Task: estimate the DFT-r2SCAN result for InCoIrSc [No. 216].
Answer: cell volume per atom 15.7 Å³ per atom

Task: estimate the DFT-PBEsol result for GaRuY [No. 187].
Answer: cell volume per atom 18.9 Å³ per atom